Computed values

HO₂⁻-mediated Ge–Ge bond oxidation of the Ge model cluster GeH₂(GeH₃)–GeH₃ in water, oxidation by a one-step mechanism, 1 mol dm⁻³ etchant, 3 explicit water molecules added
functional: LC-ωPBE-D3(BJ)/SMD//B3LYP-D4
remark: this method missed its lab check; the change with temperature is unreliable; ωB97M-V's barriers for Ge and SiGe are far above those from measured etch rates
log10 of the Eyring rate per bond in s⁻¹ (80 °C, 1 mol/L of etchant): -10.5

HF₂⁻-mediated Ti–O bond scission in the TiO₂ model cluster Ti(OH)₂F-OTi(OH)₃ in water, 3 added explicit waters, c(etchant) = 1 mol/L, via initial addition of the new group to the metal
functional: r²SCAN-D4/SMD//B3LYP-D4
remark: this method missed its lab check; the change with temperature is unreliable; the metal has fewer neighbors than in many solids, so may react far more easily than its film; the metal may hold too few waters; ωB97M-V's barriers on metals are below measured ones; forms with a further bridge, which can be much lower, were left out
log10 of the Eyring rate per bond in s⁻¹ (80 °C, 1 mol/L of etchant): 4.6

HF₂⁻-mediated Ga–O bond scission in the Ga₂O₃ model cluster Ga(OH)₂(H₂O)-OGa(OH)₂(H₂O) in water, 3 added explicit waters, c(etchant) = 1 mol/L, via initial addition of the new group to the metal
functional: LC-ωPBE-D3(BJ)/SMD//B3LYP-D4
remark: this method missed its lab check; the change with temperature is unreliable; rough, as its top isn't a saddle; the metal has fewer neighbors than in many solids, so may react far more easily than its film; the metal may hold too few waters; ωB97M-V's barriers on metals are below measured ones; forms with a further bridge, which can be much lower, were left out
log10 of the Eyring rate per bond in s⁻¹ (80 °C, 1 mol/L of etchant): 8.3

splitting of the Si(OH)-Si bond by HF₂⁻ at a (111)-type corner atom of a water-solvated ten-atom silicon cage with dangling bonds saturated by hydrogen, 3 additional explicit water molecules, 1 M etchant, associative mechanism
functional: r²SCAN-D4/SMD//B3LYP-D4
remark: this method missed its lab check; the change with temperature is unreliable
log10 of the Eyring rate per bond in s⁻¹ (80 °C, 1 mol/L of etchant): 1.9

the aqueous cleavage of the Si-O bond of Si(OCH3)2(CH2OC(O)(C(CH3)(=CH2)))-OCH3 by OH⁻, 3 further explicit waters, etchant at 1 mol/L, associative path
functional: ωB97M-V/C-PCM//B3LYP-D4
remark: this method missed its lab check; the change with temperature is unreliable
log10 of the Eyring rate per bond in s⁻¹ (80 °C, 1 mol/L of etchant): 2.9

breaking of the Si–N bond by aqueous H₃PO₄ in a Si(OSiH₃)₂(OH)-NHSiH₃ cluster representing silicon oxynitride, 3 additional explicit water molecules, 1 M etchant, associative mechanism
functional: LC-ωPBE-D3(BJ)/SMD//B3LYP-D4
remark: this method missed its lab check; the change with temperature is unreliable; ωB97M-V's Si-N barriers are far below those from measured etch rates
log10 of the Eyring rate per bond in s⁻¹ (80 °C, 1 mol/L of etchant): 5.6
log10 of the Eyring rate per bond in s⁻¹ (160 °C, 1 mol/L of etchant): 5.0

NH₃-aided reaction of SiF₃-NHSiH₃ (SiN cluster model) with liquid water to break the Si-N bond, 3 additional explicit water molecules, 1 M etchant, associative mechanism
functional: r²SCAN-D4/SMD//B3LYP-D4
remark: this method missed its lab check; the change with temperature is unreliable; ωB97M-V's Si-N barriers are far below those from measured etch rates
log10 of the Eyring rate per bond in s⁻¹ (80 °C, 1 mol/L of etchant): 7.8

Si–Ge bond oxidation in SiF₃-GeH₃ (SiGe cluster model) by aqueous H₂O₂, explicit solvation by 3 extra waters, 1 molar etchant, oxidation in more than one elementary step
functional: PBE0-D3(BJ)/SMD//B3LYP-D4
remark: this method missed its lab check; the change with temperature is unreliable; ωB97M-V's barriers for Ge and SiGe are far above those from measured etch rates
log10 of the Eyring rate per bond in s⁻¹ (80 °C, 1 mol/L of etchant): 4.4

the aqueous cleavage of the Ge-H bond of GeH(GeH3)2-H (a cluster model of germanium) by HF with acetic acid, 3 further explicit waters, etchant at 1 mol/L, its parts already together, direct path with no adduct
functional: r²SCAN-D4/SMD//B3LYP-D4
remark: this method missed its lab check; the change with temperature is unreliable; ωB97M-V's barriers for Ge and SiGe are far above those from measured etch rates
log10 of the Eyring rate per bond in s⁻¹ (80 °C, 1 mol/L of preassociated etchant): -6.2

the aqueous cleavage of the Si-N bond of Si(NH2)2(OH)-NHSiH3 (a cluster model of silicon nitride) by water (helped by H2PO4⁻), 3 further explicit waters, etchant at 1 mol/L, associative path
functional: PBE0-D3(BJ)/SMD//B3LYP-D4
remark: this method missed its lab check; the change with temperature is unreliable; probably overstates the barrier, as another protonated group would leave first; ωB97M-V's Si-N barriers are far below those from measured etch rates
log10 of the Eyring rate per bond in s⁻¹ (80 °C, 1 mol/L of etchant): 5.5
log10 of the Eyring rate per bond in s⁻¹ (160 °C, 1 mol/L of etchant): 6.7

the aqueous cleavage of the Si-O bond of SiH-O at a corner of the cage Si4O6, whose other corners bear H (a cluster model of hydrogen silsesquioxane) by HF2⁻, 3 further explicit waters, etchant at 1 mol/L, associative path
functional: LC-ωPBE-D3(BJ)/SMD//B3LYP-D4
remark: this method missed its lab check; the change with temperature is unreliable; rough, as its top isn't a saddle
log10 of the Eyring rate per bond in s⁻¹ (80 °C, 1 mol/L of etchant): 6.3

NH₃-induced splitting of the Si–N bond in a water-solvated silicon nitride cluster (Si(NH₂)₃-N(SiH₃)₂), 3 additional explicit water molecules, 1 M etchant, associative mechanism
functional: PBE0-D3(BJ)/SMD//B3LYP-D4
remark: this method missed its lab check; the change with temperature is unreliable; ωB97M-V's Si-N barriers are far below those from measured etch rates
log10 of the Eyring rate per bond in s⁻¹ (80 °C, 1 mol/L of etchant): -5.6

the aqueous cleavage of the Si-O bond of Si(OSiH3)(OH)2-OSiH3 (a cluster model of SiO2) by HF, 3 further explicit waters, etchant at 1 mol/L, associative path
functional: r²SCAN-D4/SMD//B3LYP-D4
remark: this method missed its lab check; the change with temperature is unreliable
log10 of the Eyring rate per bond in s⁻¹ (80 °C, 1 mol/L of etchant): 4.1

the aqueous cleavage of the Si-N bond of Si(NH2)2F-NHSiH3 (a cluster model of silicon nitride) by acid hydrolysis with H3O⁺, no further explicit waters, etchant at 1 mol/L, associative path
functional: r²SCAN-D4/SMD//B3LYP-D4
remark: this method missed its lab check; the change with temperature is unreliable; probably overstates the barrier, as another protonated group would leave first; a lower path may exist; with so few waters the separated reactants lie too high, so the etchant seems too reactive; ωB97M-V's Si-N barriers are far below those from measured etch rates
log10 of the Eyring rate per bond in s⁻¹ (80 °C, 1 mol/L of etchant): -5.1
log10 of the Eyring rate per bond in s⁻¹ (160 °C, 1 mol/L of etchant): -1.7

the aqueous oxidation of the Ge-Ge bond of GeF3-GeH3 (a cluster model of germanium) by H2O2, 3 further explicit waters, etchant at 1 mol/L, multistep oxidation
functional: PBE0-D3(BJ)/SMD//B3LYP-D4
remark: this method missed its lab check; the change with temperature is unreliable; B3LYP-D4 and ωB97M-V disagree, so the saddle may be misplaced; ωB97M-V's barriers for Ge and SiGe are far above those from measured etch rates
log10 of the Eyring rate per bond in s⁻¹ (80 °C, 1 mol/L of etchant): -0.8

OH⁻-induced cleavage in water of the Si-Si bond in the SiF-Si dimer of a silicon cluster model (a nine-atom Si(100) cage plus H caps), 3 additional explicit water molecules, 1 M etchant, associative mechanism
functional: PBE0-D3(BJ)/SMD//B3LYP-D4
remark: this method missed its lab check; the change with temperature is unreliable
log10 of the Eyring rate per bond in s⁻¹ (80 °C, 1 mol/L of etchant): 5.0